{"formula": "diamond (C), doped with 10^19.5 cm⁻³ B, grown at 1700 °C", "xc": "HSE06 (33% exact exchange in cubic BN) defect energies in mass action", "log10 of the holes per cm³": 17.87, "supersaturation [eV]": -0.231}
{"formula": "SiC (polytype 4H, dopant Al, dopant concentration 10^19.2/cm³, growth temp. 1600 °C, anion share 1)", "xc": "VASP (PBEsol with hybrid band edges)", "log10 of the holes per cm³": 16.80, "acceptor level [eV]": 0.354, "log10 of the compensating charge per cm³": 15.95, "supersaturation [eV]": -0.162}
{"formula": "carbon-doped GaP grown at 900 °C and anion share 0 with a dopant concentration of 10^17 cm⁻³", "xc": "VASP (PBEsol)", "log10 of the holes per cm³": 16.98, "acceptor level [eV]": 0.0392, "supersaturation [eV]": 0.203}
{"formula": "BAs-based alloy (BP fraction: 15%, dopant: Be, doping level: 10^18.82/cm³, growth temp.: 900 °C, anion share: 0.5)", "xc": "VASP (PBEsol)", "log10 of the holes per cm³": 18.82, "log10 of the solubility per cm³": 19.77, "supersaturation [eV]": -0.395}
{"formula": "Si, doped with 10^19.63 cm⁻³ Ga, grown at 900 °C", "xc": "Our DFT code (r2SCAN)", "log10 of the holes per cm³": 19.63, "supersaturation [eV]": -0.200}
{"formula": "phosphorus-doped ZnTe with a dopant concentration of 10^16.5 cm⁻³, grown at 900 °C and anion share 0", "xc": "Our DFT code (r2SCAN)", "log10 of the holes per cm³": 17.47, "log10 of the compensating charge per cm³": 12.82, "supersaturation [eV]": -1.50}
{"formula": "GaAs, doped with 10^18.65 cm⁻³ Zn, grown at 400 °C with anion share 0.5", "xc": "VASP (PBEsol with hybrid band edges)", "log10 of the holes per cm³": 18.65, "log10 of the compensating charge per cm³": 14.77, "log10 of the solubility per cm³": 18.75, "supersaturation [eV]": -0.0278}
{"formula": "GaP doped to 10^16.8 cm⁻³ with zinc, grown at 850 °C in 10^−2 bar of hydrogen with the anion chemical potential a fraction 0 of the way from the anion-poor to the anion-rich limit, and subsequently annealed at 500 °C", "xc": "VASP (PBEsol with hybrid band edges)", "log10 of the holes per cm³": 16.78, "log10 of the compensating charge per cm³": 12.1, "log10 of the solubility per cm³": 18.55, "supersaturation [eV]": -0.755}